With DFT (PBEsol), we obtain for cadmium telluride (CdTe) (-1.5% biaxial strain in the (110) plane) a theoretical density of 5.892 g/cm3, an average nearest-neighbor distance of 2.797 Å, a minimum first-shell distance around Cd of 2.797 Å, a maximum first-shell bond length around cadmium of 2.806 Å and an out-of-plane strain normal to (110) of 1.449 %. In experiments on unstrained CdTe (cubic, F-43m), the density is 5.86 g/cm³.